Computed values

compound; symmetry; case; method; remark; result
Zr2NiSi3; P63/mmc; -; SevenNet-0 (machine-learned potential); -; lowest zone-center optical phonon frequency (negative if imaginary) 100.5 1/cm
Cu2TeI6; R-3, No. 148; -; optB88-vdW; -; lowest zone-center optical phonon frequency (negative if imaginary) 31.32 1/cm
Ru5Al6; Immm, No. 71; -; PBEsol; -; lowest zone-center optical phonon frequency (negative if imaginary) 108.9 1/cm
Ti2Ni3Cu3; R32, No. 155; -; MACE-MPA-0 (machine-learned potential); -; lowest zone-center optical phonon frequency (negative if imaginary) 82.14 1/cm
MnRh2In; P4/mmm, No. 123; +2% biaxial strain in the (001) plane, other dimensions held; r²SCAN; -; lowest zone-center optical phonon frequency (negative if imaginary) 128.0 1/cm
ordered AlTe0.5S0.5; P4/mmm, No. 123; -; MACE-MPA-0 (machine-learned potential); -; lowest zone-center optical phonon frequency (negative if imaginary) -204.8 1/cm
Pt5ZnSi; P4/mmm, No. 123; -; PET-OMat-S (machine-learned potential); -; lowest zone-center optical phonon frequency (negative if imaginary) 56.29 1/cm
AgNi3Al4; P4/mmm, No. 123; -; SevenNet-0 (machine-learned potential); -; lowest zone-center optical phonon frequency (negative if imaginary) 41.23 1/cm
VFeCoRh; Pmmm; -; r²SCAN; doubtful; lowest zone-center optical phonon frequency (negative if imaginary) 163.4 1/cm
β-UCdO4; -; +2.4% uniaxial strain along [001], other dimensions held; PBEsol; -; "lowest zone-center optical phonon frequency (negative if imaginary) 100.5 1/cm; average high-frequency dielectric constant 5.445; direction-averaged n(0) 2.333"
ordered InSe0.5S0.5; P-6m2, No. 187; -; r²SCAN+D3(BJ); -; lowest zone-center optical phonon frequency (negative if imaginary) 18.85 1/cm
C38H40Cl6N6O2S2; P-1, No. 2; at 2 GPa; rVV10; -; lowest zone-center optical phonon frequency (negative if imaginary) 35.51 1/cm
Ta11Mo; Cmmm, No. 65; -; EAM (force field); -; lowest zone-center optical phonon frequency (negative if imaginary) 69.36 1/cm
GdCo2Ge2; I4/mmm, No. 139; on the lattice of NpCo2Ge2; PBEsol; -; lowest zone-center optical phonon frequency (negative if imaginary) 122.7 1/cm
ordered In0.5Al1.5NP; P3m1, No. 156; -; PET-MAD-S 1.6 (machine-learned potential); -; lowest zone-center optical phonon frequency (negative if imaginary) 82.88 1/cm
TaW8; I4/mmm; -; EAM (force field); -; lowest zone-center optical phonon frequency (negative if imaginary) 106.6 1/cm
Hf2PdN; Cmcm, No. 63; -; PBEsol; -; lowest zone-center optical phonon frequency (negative if imaginary) 62.88 1/cm
CaAgBr4; I4/mcm, No. 140; -; SevenNet-l3i5 (machine-learned potential); -; lowest zone-center optical phonon frequency (negative if imaginary) 26.80 1/cm
Sc3AsS3; P2_1/m, No. 11; -; PET-MAD-S 1.6 (machine-learned potential); -; lowest zone-center optical phonon frequency (negative if imaginary) 65.52 1/cm
BeZn6Te7; R3; -; PBEsol; -; lowest zone-center optical phonon frequency (negative if imaginary) 57.45 1/cm
KTlCdHfS4; I222, No. 23; -; PET-OMat-S+D3(BJ) (machine-learned potential); -; lowest zone-center optical phonon frequency (negative if imaginary) 25.53 1/cm
Hf4Si2AsS; P-6m2, No. 187; -; MACE-MPA-0 (machine-learned potential); -; lowest zone-center optical phonon frequency (negative if imaginary) 64.50 1/cm
TaNi5; P4/mmm, No. 123; -; SevenNet-l3i5 (machine-learned potential); -; lowest zone-center optical phonon frequency (negative if imaginary) 96.21 1/cm
Li2GeF6; P321, No. 150; -; r²SCAN; -; "lowest zone-center optical phonon frequency (negative if imaginary) 81.18 1/cm; average high-frequency dielectric constant 2.039; direction-averaged n(0) 1.428; birefringence Δn (ne − no) -0.013"